Calculations on SrScCuTe3 (P21/m) with DFT-r2SCAN yield a hole effective mass (harmonic mean over directions) of 0.469 m0.
With r2SCAN+rVV10, we obtain for CaSc2TiO6 (R-3, #148) (remark: doubtful) a hole effective mass (harmonic mean over directions) of 1.182 m0.
Calculations on Bi2Sb4O8Te (P-1) with r2SCAN+D4 yield a hole effective mass (harmonic mean over directions) of 0.748 m0.
Calculations on Ca2SnS3 (P-3m1) with DFT (LDA) yield a hole effective mass (harmonic mean over directions) of 0.382 m0.
Calculations on CsKH2Cl4 (I422, #97) with r2SCAN+SOC (remark: doubtful) yield a hole effective mass (harmonic mean over directions) of 1.441 m0.
With DFT-PBEsol, we obtain for Ga5P3Sb2 (I-4m2) (remark: doubtful: the gap is so narrow that the bands may be inverted) a hole effective mass (harmonic mean over directions) of 0.093 m0.
Calculations on GaAl2B2N5 (R3m, #160) with DFT-PBEsol yield a hole effective mass (harmonic mean over directions) of 0.785 m0, a G_Hill of 117.5 GPa, a modulus of elasticity (Hill average) of 302.2 GPa, a c11 of 371.6 GPa and a c12 of 189.0 GPa.
Calculations on SrBePH (P3m1, #156) with DFT-r2SCAN yield a hole effective mass (harmonic mean over directions) of 0.790 m0.
Calculations on BaAg2SnS2Se2 (C2, #5) with LAK yield a hole effective mass (harmonic mean over directions) of 0.470 m0.
Calculations on Hg2Mg3ZnS4Se2 (Pm, #6) with DFT-PBEsol yield a hole effective mass (harmonic mean over directions) of 0.242 m0, a largest normal-mode wavenumber at the simulation cell's Brillouin-zone center of 336.5 cm-1 and a ΔH_mix relative to HgZn2S2Se (R3m) and HgMg2S2Se (R3m) of 5.308 meV per atom.
Calculations on HfTeSe2S2 (P-1) with rVV10 yield a hole effective mass (harmonic mean over directions) of 0.183 m0, a G_Hill of 21.44 GPa, a modulus of elasticity (Hill average) of 53.26 GPa, a largest normal-mode wavenumber at the simulation cell's Brillouin-zone center of 283.4 cm-1, a ΔH_mix relative to HfTeSe4 (C2/m) and HfTeS4 (C2/m) of 3.901 meV per atom and a Hill-averaged Poisson ratio of 0.242.
With DFT-PBEsol, we obtain for K2CaZnSTe2 (Cm, #8) a hole effective mass (harmonic mean over directions) of 0.725 m0, a G_Hill of 9.73 GPa, a modulus of elasticity (Hill average) of 25.17 GPa, a Hill-averaged Poisson ratio of 0.293 and a polycrystalline longitudinal sound velocity of 3.106 km/s.
With mTASK, we obtain for CsCuSi2 (P42/mmc) (remark: doubtful) a hole effective mass (harmonic mean over directions) of 0.973 m0.
With DFT-r2SCAN, we obtain for Mg2Cd2S3Se (P3m1) a hole effective mass (harmonic mean over directions) of 0.502 m0.
With TASK, we obtain for NaSbTe2 (P4mm, #99) (remark: doubtful: the gap is so narrow that the bands may be inverted) a hole effective mass (harmonic mean over directions) of 0.053 m0.
With HLE16, we obtain for Mg2CdZnO4 (Amm2, #38) (remark: doubtful) a hole effective mass (harmonic mean over directions) of 1.626 m0.
Calculations on YBi3O2S4 (Cm, #8) with r2SCAN+D3(BJ) yield a hole effective mass (harmonic mean over directions) of 0.816 m0.
Calculations on ZrGe2C3 (Imm2, #44) with DFT-r2SCAN yield a hole effective mass (harmonic mean over directions) of 0.659 m0.
With DFT-PBEsol, we obtain for MgCd4ZnO6 (Pm, #6) a hole effective mass (harmonic mean over directions) of 0.458 m0, a G_Hill of 17.61 GPa, a modulus of elasticity (Hill average) of 49.57 GPa, a largest normal-mode wavenumber at the simulation cell's Brillouin-zone center of 605.5 cm-1, a ΔH_mix relative to Mg5ZnO6 (P-4m2) and Cd5ZnO6 (P-4m2) of 6.142 meV per atom and a Hill-averaged Poisson ratio of 0.407.
With SOGGA11, we obtain for Ca4NSbTe (Cmcm) a hole effective mass (harmonic mean over directions) of 0.305 m0.
With DFT-PBEsol, we obtain for CdGa4P4Se (R3m) a hole effective mass (harmonic mean over directions) of 0.220 m0, a G_Hill of 41.33 GPa, a modulus of elasticity (Hill average) of 105.1 GPa, a c11 of 138.3 GPa and a c12 of 45.47 GPa.
Calculations on Rb2NaInBr4 (P2/m) with rMS-RPBEl (remark: doubtful) yield a hole effective mass (harmonic mean over directions) of 1.902 m0.
Calculations on Sr3NF3 (Pm-3m, #221) with r2SCAN+D3(BJ) yield a hole effective mass (harmonic mean over directions) of 0.568 m0.
With DFT-r2SCAN, we obtain for SnCdZn6Se8 (P-42m, #111) (remark: doubtful: the gap is so narrow that the bands may be inverted) a hole effective mass (harmonic mean over directions) of 0.678 m0.